DFT results

DFT-PBEsol gives Mg₃SbAs (space group C2/m, No. 12) (remark: doubtful: the cell and its end members may not have kept one structure) an energy of mixing from Mg3Sb2 and Mg3As2 in the P-3m1 structure of 20.09 meV/atom.
BLYP gives the hafnium tantalum carbide HfTa₃C₄ (space group P4/mmm, No. 123) a calculated band gap of 0.0 eV.